Computed values

1. silver gold indium oxide AgAuIn₂O₄ (space group P2/m): r2SCANh ΔH_mix relative to AgInO₂ (R3̄m) and AuInO₂ (R3̄m) -15.13 meV atom⁻¹
2. AgAu3In4O8 (space group R-3m): r2SCANh ΔH_mix relative to AgInO₂ (R3̄m) and AuInO₂ (R3̄m) -11.51 meV atom⁻¹
3. silver gold indium oxide Ag₃AuIn₄O₈ (space group R3̄m): DFT (LDA) (remark: doubtful: it includes the strain energy of another functional's geometry) ΔH_mix relative to AgInO₂ (R3̄m) and AuInO₂ (R3̄m) -6.743 meV atom⁻¹